Sn in Si(001) at +3% strain under Cl at Δμ = −0.1 eV by our DFT code (LDA) -> specific surface energy 0.421 J m⁻², chemical potential at which the surface clears -1.04 eV, absolute chemical potential offset from the nearest phase boundary 0.93 eV, energy of segregation -0.112 eV
Si in Ge(001) (strain −1.5%, Δμ_Sb = −0.04 eV) by VASP (PBE) -> specific surface energy 0.246 J m⁻², chemical potential at which the surface clears -0.622 eV, average surface stress τ_avg 0.161 N/m, absolute chemical potential offset from the nearest phase boundary 0.58 eV, energy of segregation 0.0484 eV